Relaxed structures from a DFT study of the aqueous cleavage of the Si-Ge bond of Si(OH)-Ge at a corner of a ten-atom cage cut from silicon and capped with H, as on a (111) face, with Si elsewhere (a cluster model of SiGe) by OH⁻; 3 further explicit waters

They can include metastable forms and fragments. Learned potentials proposed many of the starting structures.

The reactants' complex (1 Ge, 23 H, 5 O and 9 Si atoms, charge -1, singlet), relaxed in B3LYP-D4 in a continuum of water:
38
pbc="F F F"
O -0.193 1.508 1.935
Si 0.046 0.643 0.585
Si 2.284 0.739 -0.159
Si 2.639 -0.533 -2.103
Si 1.25 0.269 -3.816
Si -0.994 0.099 -3.153
Si -1.492 -2.16 -2.762
Si -0.115 -2.994 -1.057
Si 2.125 -2.79 -1.718
Ge -0.463 -1.689 0.925
Si -1.324 1.36 -1.199
O -2.646 2.325 2.486
O 1.525 3.427 2.579
O 0.064 0.159 4.213
O -2.696 0.508 4.631
H -1.738 0.291 4.582
H 3.206 0.249 0.908
H 2.679 2.149 -0.45
H 4.065 -0.42 -2.533
H 1.474 -0.516 -5.063
H 1.584 1.691 -4.114
H -1.872 0.614 -4.246
H -2.924 -2.302 -2.372
H -1.291 -2.94 -4.017
H -0.437 -4.431 -0.812
H 2.372 -3.577 -2.96
H 3.018 -3.338 -0.657
H -1.936 -1.867 1.376
H 0.409 -2.282 2.064
H -1.059 2.795 -1.516
H -2.762 1.27 -0.808
H -3.204 2.066 1.738
H 0.875 2.715 2.31
H 1.759 3.87 1.75
H 0.007 0.662 3.346
H 0.292 -0.747 3.954
H -1.718 2.027 2.236
H -2.809 1.15 3.895

The products' complex (1 Ge, 23 H, 5 O and 9 Si atoms, charge -1, singlet), relaxed in B3LYP-D4 in a continuum of water:
38
pbc="F F F"
O 0.775 1.717 -2.47
Si 0.469 0.311 -1.764
Si 2.316 -0.545 -0.554
Si 1.777 -2.361 0.852
Si -0.392 -3.149 0.425
Si -1.956 -1.449 0.84
Si -1.818 -0.872 3.11
Si 0.33 -0.125 3.689
Si 1.919 -1.752 3.114
Ge 0.831 1.969 2.647
Si -1.563 0.424 -0.537
O 0.207 -0.95 -2.841
O -1.799 -0.242 -4.601
O -0.945 2.337 -4.348
O 0.602 3.961 -1.064
H 0.67 3.098 -1.572
H 3.324 -1.043 -1.539
H 3.008 0.494 0.26
H 2.746 -3.475 0.626
H -0.499 -3.622 -0.984
H -0.676 -4.318 1.306
H -3.326 -1.992 0.597
H -2.148 -2.058 3.953
H -2.816 0.189 3.426
H 0.381 0.096 5.165
H 3.287 -1.244 3.415
H 1.694 -2.955 3.967
H -0.236 3.026 3.005
H 2.206 2.489 3.117
H -1.711 1.652 0.296
H -2.685 0.463 -1.525
H 0.626 3.693 -0.134
H -0.536 -0.802 -3.477
H -2.67 -0.302 -4.18
H -0.251 2.139 -3.637
H -0.444 2.64 -5.12
H -1.57 0.724 -4.58
H 0.872 1.834 1.116

An intermediate (1 Ge, 23 H, 5 O and 9 Si atoms, charge -1, singlet), relaxed in B3LYP-D4 in a continuum of water:
38
pbc="F F F"
O 2.694 -0.188 1.229
Si 1.556 0.143 0.026
Si -0.11 1.585 0.862
Si -2.278 1.255 0.008
Si -2.133 0.301 -2.127
Si -1.245 -1.861 -1.961
Si -2.609 -3.139 -0.541
Si -2.581 -2.206 1.606
Si -3.612 -0.117 1.368
Ge -0.261 -1.8 2.219
Si 0.986 -1.772 -1.215
O 2.453 1.039 -1.069
O 1.669 1.317 -3.707
O 3.389 3.379 -0.085
O 3.952 2.061 2.249
H 2.324 -0.729 1.948
H 0.274 2.976 0.455
H -0.138 1.597 2.351
H -2.918 2.6 -0.119
H -3.486 0.24 -2.752
H -1.284 1.148 -3.016
H -1.231 -2.474 -3.325
H -3.974 -3.212 -1.146
H -2.081 -4.536 -0.527
H -3.483 -3.048 2.463
H -3.77 0.557 2.691
H -4.977 -0.182 0.765
H 0.102 -3.324 2.531
H -0.563 -1.39 3.734
H 1.331 -3.018 -0.48
H 1.839 -1.775 -2.445
H 3.631 3.016 0.804
H 0.701 1.345 -3.669
H 1.945 1.216 -2.766
H 2.781 1.929 -0.765
H 2.645 3.977 0.082
H 4.897 1.885 2.374
H 3.567 1.204 1.951

An intermediate (1 Ge, 23 H, 5 O and 9 Si atoms, charge -1, singlet), relaxed in B3LYP-D4 in a continuum of water:
38
pbc="F F F"
O -1.839 -0.484 1.876
Si -0.349 -0.515 1.09
Si 1.158 1.177 1.699
Si 2.514 2.01 -0.033
Si 2.995 0.27 -1.526
Si 1.031 -0.384 -2.623
Si 0.097 1.469 -3.72
Si -0.499 3.048 -2.098
Si 1.53 3.794 -1.199
Ge -1.583 1.793 -0.328
Si -0.443 -1.384 -1.084
O -1.23 -1.795 4.304
O -1.153 -4.225 1.617
O -3.456 -2.689 1.042
O 0.272 -1.88 2.002
H -1.81 -0.866 2.783
H 0.428 2.303 2.349
H 2.107 0.67 2.745
H 3.794 2.468 0.59
H 4.011 0.717 -2.523
H 3.582 -0.888 -0.791
H 1.382 -1.431 -3.632
H 1.077 1.979 -4.724
H -1.098 1.009 -4.488
H -1.174 4.203 -2.776
H 2.496 4.288 -2.225
H 1.314 4.92 -0.242
H -2.981 1.493 -1.017
H -2.044 2.982 0.617
H -0.096 -2.843 -1.081
H -1.83 -1.312 -1.623
H -0.519 -2.024 3.666
H -0.584 -3.429 1.746
H -0.815 -4.638 0.808
H -3.045 -1.827 1.258
H -2.723 -3.321 1.207
H -1.74 -2.612 4.413
H 1.223 -2.044 1.92
